Simulation summary

RPBE//r²SCAN+rVV10 predicts that the etch step (*O)3Si(CH3) + HF(g) + HF(g) → (*O)2SiF(CH3) + *OH + HF(g) (HF breaking the Si-O back bond, with a second HF as the proton's relay) on a-SiO2 (4.1 Si-CH3/nm²) (at the Si that starts bonded to O at 1.62, O at 1.64, O at 1.67 and C at 1.85 Å, whose 1.62 Å bond breaks, 1.45 nm² cell) (remark: not checked against measurements; one patch of a glass that a learned potential made; one site of one small amorphous model) has a total adsorption energy of the two co-adsorbed reactants (negative for exothermic adsorption) of -0.42 eV and a reaction energy from separated reactants to separated products at the most favorable site found of -2.03 eV.
rev-vdW-DF2//r²SCAN+rVV10 predicts that the etch step (*Si)2Si(OH)2 + H2O(g) + H2O(g) → (*Si)Si(OH)3 + *SiH + H2O(g) (H2O breaking the Si-Si back bond, with a second H2O as the proton's relay; once the site has reacted with 1 H2O) on Si(111) whose top-layer Si atoms each carry one H (1.15 nm² cell) (remark: not checked against measurements) has a total adsorption energy of both molecules before reaction, negative if bound of -0.95 eV.
RPBE//r²SCAN+rVV10 predicts that the etch step (*N)2SiF2 + HF(g) + NH3(g) → (*N)SiF3 + *NH + NH3(g) (HF breaking the Si-N back bond, with NH3 as the proton's relay; once the site has reacted with 1 HF; the site also has a dative bond to *NH2) on (0001)-oriented β-Si3N4 covered by OH and NH species at respective areal densities of 6.0 and 6.0 per nm² (1.50 nm² cell) (remark: not checked against measurements; a lower adsorbed state, with the proton already passed, may exist; a proton is already shared or passed in the adsorbed state; the surface is metastable, as it has a lower form) has a total adsorption energy of the two co-adsorbed reactants (negative for exothermic adsorption) of -1.06 eV.
RPBE//r²SCAN+rVV10 gives the etch step (*Ge)(*GeH)(*Si)Si(OH) + H2O(g) + H2O(g) → (*GeH)(*Si)Si(OH)2 + *GeH + H2O(g) (H2O breaking the Si-Ge back bond, with a second H2O as the proton's relay) on Si0.5Ge0.5(100), with OH on each dimer's Si and H on its Ge, on alternate sides of the row (at the Si that starts bonded to O at 1.66, Si at 2.36, Ge at 2.39 and Ge at 2.47 Å, whose 2.39 Å bond breaks, 1.22 nm² cell) (remark: not checked against measurements; one random arrangement of the alloy) a total adsorption energy of the two co-adsorbed reactants (negative for exothermic adsorption) of -0.59 eV, a ΣE(isolated products) − ΣE(isolated reactants) of 0.30 eV, a reaction energy from separated reactants to separated products at the most favorable site found of 0.23 eV, an energy change on forming the adsorbed products from the separated reactants of 0.04 eV and an energy required to desorb the volatile reaction product of 0.26 eV.
RPBE//r²SCAN+rVV10 gives the etch step (*Ge)2GeF2 + HF(g) + NH3(g) → (*Ge)GeF3 + *GeH + NH3(g) (HF breaking the Ge-Ge back bond, with NH3 as the proton's relay; once the site has reacted with 1 HF) on Ge(111), with one H on each top Ge atom (1.25 nm² cell) (remark: not checked against measurements) a total adsorption energy of the two co-adsorbed reactants (negative for exothermic adsorption) of -0.57 eV, a ΣE(isolated products) − ΣE(isolated reactants) of 0.23 eV, an energy change on forming the adsorbed products from the separated reactants of 0.39 eV and an energy required to desorb the volatile reaction product of -0.15 eV.